Computed values

At the r²SCAN+rVV10 level, initially bare wurtzite ZnO(10-10), after adsorbing 11.9 H per nm² (1.34 nm² cell) (remark: from a provisional projection) shows an average ICOHP of the H-Zn bonds for added H coordinated to 1 Zn of -3.07 eV and an avg. H-Zn bond order from ICOBI, added H on 1 Zn of 0.56.